[ωB97M-V//PBE0-D3(BJ)] the gas-phase reaction WF5(OH) → WF5 + OH (remark: not checked against measurements): bond dissociation enthalpy at 298 K = 388.7 kJ/mol, ΔG (298 K, 1 bar) = 339 kJ/mol, ΔG (500 K, 1 bar) = 306 kJ/mol, ΔG (700 K, 1 bar) = 274 kJ/mol
[r2SCAN with HSE06 band edges] wurtzite AlN (space group P63mc), Sn-for-Al substitution (SnAl) (remark: such peaks were too low in GaN; this method missed its lab check on levels): PL peak position for radiative hole capture by the -1 charge state = 3.32 eV
[RPBE] ε-Ti2N (remark: not checked against measurements): AFS (sum of spin-up and spin-down) = 23.4 Å⁻², ⟨vF⟩ = 3.75 ×10⁵ m/s, electronic density of states at the Fermi energy, N(EF) = 0.501 states/(eV atom)
[scalar-relativistic r2SCAN] an isolated pair of neutral Ar and Y atoms, lowest electronic state found, the interaction energy over the bare nuclei's repulsion (remark: not checked against measurements): screening function of the repulsive pair potential at 1.2 Å = 0.00772, screening function of the repulsive pair potential at 1.3 Å = 0.00583, screening function of the repulsive pair potential at 1.4 Å = 0.00440, screening function of the repulsive pair potential at 1.5 Å = 0.00332, screening function of the repulsive pair potential at 1.6 Å = 0.00249, screening function of the repulsive pair potential at 1.8 Å = 0.00137
[LAK on r2SCAN geometries] amorphous InGaZnO4 (cooled at 3 K/ps), In atom (neighbours O at 2.13, 2.14, 2.21, 2.23 and 2.30 Å; nearest metal Zn at 2.90 Å; 2.03 Å from the defect) with the most spin in its sphere at an O vacancy (charge +1; the missing O was bonded to 2 In, 1 Ga and 1 Zn; nearest metals Zn at 1.8 Å, In at 2.0 Å, Ga at 2.1 Å, In at 3.1 Å and Ga at 3.6 Å) (remark: a learned potential made the glass; it may ionize in a larger cell; this form is never the stable one in HSE06): s-like net spin within the atom's PAW radius = 0.086 electrons, p-orbital spin population in the atom's PAW sphere = 0.072 electrons, d-projected spin population within the atomic PAW sphere = 0.007 electrons
[r2SCAN] RuAl (space group Pm-3m), Pd-for-Ru substitution (PdRu): q_Bader(Pd) = -1.58 e, atomic magnetic moment of palladium = 0.0 Bohr magnetons, defect relaxation volume = 1.0 Å^3, d_min(Pd-Al) = 2.63 Å, d_min(Pd-Ru) = 2.97 Å
[rev-vdW-DF2] scission of surface-bound P(CH3)3 into surface-bound P(CH3)2 and CH3 on Cu(111): C–P distance in the transition state, breaking bond = 2.58 Å, ν_imag of the transition state (magnitude, slab frozen) = 226 cm⁻¹, net QTAIM charge on the adsorbate in the transition state = -0.02 e, ZPE difference between transition state and initial state = -0.08 eV
[r2SCAN] rutile SnO2 (space group P42/mnm), F-for-O substitution complexed with an O vacancy defect (FO–VO), q = +1 (remark: such values missed their lab check): initial-state chemical shift of the O 1s binding energy with respect to the defect-free host, averaged over 3 atoms located 2.6 Å from the center of the defect = 0.41 eV, initial-state chemical shift of the O 1s binding energy with respect to the defect-free host, averaged over 4 atoms located 3.9 Å from the center of the defect = 0.33 eV, initial-state chemical shift of the O 1s binding energy with respect to the defect-free host, averaged over 4 atoms located 4.0 Å from the center of the defect = 0.62 eV, O 1s XPS binding energy shift from the pristine host (initial-state approximation, one atom 5.6 Å away from the defect center) = 0.50 eV
[LC-ωPBE-D3(BJ)/SMD//B3LYP-D4] the aqueous cleavage of the Ge-O bond of Ge(OH)3-OGe(OH)3 (a cluster model of GeO2) by H2SO4, 3 further explicit waters, etchant at 1 mol/L, its parts already together, associative path (remark: this method missed its lab check; the change with temperature is unreliable): lg(k/s⁻¹) per bond from Eyring theory at 80 °C and c(preassociated etchant) = 1 mol/L = 5.1, lg(k/s⁻¹) per bond from Eyring theory at 160 °C and c(preassociated etchant) = 1 mol/L = 4.3
[rev-vdW-DF2] atomic Ti adsorbed on Si-terminated C54-TiSi2(111) precovered with 2.2 Ti(Cp) per nm², 1.82 nm² cell (remark: the program warned about an electronic state): shortest bond between an Ti atom of the adsorbate and an Ti atom of the surface = 2.49 Å, minimum bond length from adsorbed-species titanium to surface silicon = 2.55 Å
[RPBE//rev-vdW-DF2] the reaction AlH2F* → AlHF* + H* on Al-terminated Al3Ti(110) (remark: this method puts whole depositions too far uphill): energy of reaction with all species adsorbed separately = 0.11 eV
[HSE06 ΔSCF on r2SCAN+rVV10 geometries] Si(100)-(2×1), with one H on each dimer atom, C atom (in C13H17HfO; bonded to 3 C and Hf; one of 2 alike) of the adsorbed product of the step Si-H* + Hf(MeCp)2Me(OMe) → Si-Hf(MeCp)2(OMe)* + CH4, coverage 0.85 per nm² (remark: its lab check passed, but had no case like this; the product may have lower forms): C 1s BE (vs. E_vac of the adsorbate-free surface, one-point calibration to experiment) = 289.83 eV
[optB88-vdW//rev-vdW-DF2] the reaction AlH(acac)* → AlH* + acac* on Rh(111), acac: acetylacetonate (remark: this method puts whole depositions too far uphill): energy of reaction with all species adsorbed separately = 1.56 eV
[r2SCAN ΔSCF on r2SCAN+rVV10 geometries] (2×2)-O_hcp/Ru(0001) at θ_O = 0.25, surface Ru atom (bonded to H, O and 9 Ru; 1.1 Å below the adsorbate-free surface's top heavy atom; one of 2 alike) beside the adsorbed product of the step N2H4 → NHNH2* + H* (N2H4 dissociates at a bond to H), surface coverage 0.99 nm⁻² (remark: the product may have lower forms): EB(Ru 3d5/2) (EF = 0, calibrated to one experimental line) = 280.07 eV, Ru 3d5/2 binding energy shift relative to the substrate peak = 0.08 eV, Ru 3d5/2 initial-state shift vs. the substrate line = 0.15 eV, ΔBE_final(Ru 3d5/2) vs. substrate peak = -0.07 eV
[HSE06] freestanding 1T-SnS2 monolayer with one Au adatom (remark: such sites, shapes and spins missed their lab check): Δz of Au above the outermost atomic plane (q = +1) = 0.54 Å, Bader net charge on gold in charge state +1 = 0.11 e, total spin moment, charge state 0 = 1 Bohr magnetons, shortest Au–S bond length, charge state 0 = 2.30 Å, Δz of Au above the outermost atomic plane (q = 0) = 0.57 Å, Bader net charge on gold in charge state 0 = 0.09 e
[r2SCAN+rVV10 on rescaled rev-vdW-DF2 geometries] Ge_Al in Al(111) (site depth 4.7 Å) (remark: the same calculation in rev-vdW-DF2 missed its lab check on pure metals): ΔE_sub (Ge from Ge(s), Al to Al(s)) = 0.56 eV